Computed values

clean Cu(111), surface Cu atom (bonded to 9 Cu, and to Hf of the adsorbate; 0.1 Å below the adsorbate-free surface's top heavy atom; one of 2 alike) beside intact adsorbed Hf(OMe)4, θ = 1.14 nm⁻² by PBEsol ΔSCF on r²SCAN+rVV10 geometries (remark: its lab check passed, but had no case like this) -> core-level Cu 2p3/2 binding energy (from the Fermi level, calibrated to one measured line) 932.68 eV, core-level Cu 2p3/2 binding-energy shift (relative to the substrate's own line) -0.13 eV
the reactant complex of the gas-phase oxidative addition Mo(CO)5 + SiH2Cl2 → MoH(SiHCl2)(CO)5, singlet by ωB97M-V//ωB97X-D3(BJ) (remark: not checked against measurements) -> enthalpy at 298 K relative to the separated reactants -60.3 kJ/mol
one palladium atom on free-standing monolayer 1H-WSe<sub>2</sub> with a vacancy of one tungsten and three of its selenium neighbours (cut from the upper face), landing site when arriving from above by r²SCAN+rVV10 (remark: this method missed its lab check) -> height above the sheet's mid-plane 0.04 Å
4H-carborundum, O-on-C substitution complexed with an O interstitial, 4H polytype, charge 0, on the C site with 4 Si at 1.89 Å, atom: O with 2 Si at 1.62 Å, part of the defect, the lower in binding energy of 2 such by r²SCAN -> Bader charge of O (ground state) -1.65 e
O interstitial in 1:4:1 (In:Ga:Zn) amorphous In-Ga-Zn oxide, at a site where it rests at charge 0 as a peroxide ion, with O bonded to Ga at 1.91 Å, Zn at 1.94 Å, and O bonded to Ga at 1.86 Å, In at 2.26 Å, Fermi level at the conduction band minimum, against ½O2 by HSE (remark: a learned potential made the glass; not checked against measurements, and a related check on crystals missed; one site in one model; includes a lasting rearrangement of the glass) -> formation energy (charge 0) 1.02 eV
third transition state in the aqueous cleavage of the Si-N bond of Si(OH)3-NHSiH3 (a cluster model of silicon nitride) by water (helped by acetic acid), 3 further explicit waters, etchant at 1 mol/L, associative path; at this point: Si-N breaks by ωB97M-V/SMD//B3LYP-D4 -> Si-N Wiberg bond order (bond to the leaving group) 0.23, intrinsic atomic orbital charge on the central Si 1.88 e, intrinsic atomic orbital charge on the leaving N -0.97 e
amorphous SiO<sub>2</sub> surface bearing 4.1 OH groups per nm², reaction O-H* + MoO2Cl2 → O-MoO2Cl* + HCl at a full inhibitor layer of CF3COOH (bound by CF3COOH + OH* → C2O2F3* + H2O; 3.4 per nm²), 1.45 nm² surface unit cell, gas-phase pressure of 10 Pa by transition-state theory on optB88-vdW//r²SCAN+rVV10 (remark: not checked against measurements; one patch of a glass that a learned potential made; the slab has a lower form; with estimated vibrations) -> Arrhenius activation energy of the reaction from the adsorbed state (400 °C) 1.30 eV, log10 of the rate constant of the reaction from the adsorbed state in s⁻¹ (400 °C) 1.8, log10 of the reverse rate constant in s⁻¹ (400 °C) 8.7, log10 of the reaction probability per collision (400 °C) -11.7
acetic acid adsorbed on Si0.5Ge0.5(100)-(2×1), with one Cl on each dimer atom, 0.82 intact molecules per nm² by r²SCAN+rVV10 (remark: one random arrangement of the alloy) -> deformation energy of the surface 0.22 eV, deformation energy of the adsorbate 0.03 eV, interaction energy of the deformed adsorbate and surface -0.72 eV, nonlocal dispersion term of the adsorption energy -0.28 eV
single C atom inserted into amorphous Ta<sub>4</sub>N<sub>5</sub>, in one cell, at the most stable site, with nearby atoms Ta 1.98, Ta 2.03, Ta 2.24, Ta 2.28, Ta 2.33 Å away by r²SCAN (remark: a learned potential made the glass) -> vibrational frequency of C in the fixed host (lowest of three modes) 415 cm⁻¹, vibrational frequency of C in the fixed host (middle of three modes) 639 cm⁻¹, vibrational frequency of C in the fixed host (highest of three modes) 920 cm⁻¹
amorphous InGaZnO4, O atom (bonded to 2 In and 1 Zn; 3.97 Å from the defect) at interstitial H (charge -1; as a hydroxyl; nearest metals Ga at 2.6 Å, Zn at 2.6 Å, Zn at 2.8 Å, In at 2.9 Å and In at 3.1 Å) by HSE06 on r²SCAN geometries (remark: such values missed their lab check; a learned potential made the glass; metals trap two of the electrons, and in HSE06 such forms are almost never as stable as charge +1) -> quadrupole coupling C_Q of ¹⁷O 5.66 MHz
gaseous CoBr3 by ωB97M-V//PBE0-D3(BJ) -> energy of the broken-symmetry triplet relative to the quintet 25.2 kJ/mol
amorphous SiC:H with a hydrogen content of 42 at.% (simulation cell Si<sub>40</sub>C<sub>44</sub>H<sub>60</sub>), one H2O molecule, lowest-energy site in one cell, centered 2.37 Å from the nearest atom of the pristine glass, shortest H–H contact 1.56 Å by PBE0-D3(BJ) on r²SCAN+rVV10 geometries (remark: not checked against measurements; the glass is a bond-switching model) -> solution energy (from the free gas, negative if bound) -0.45 eV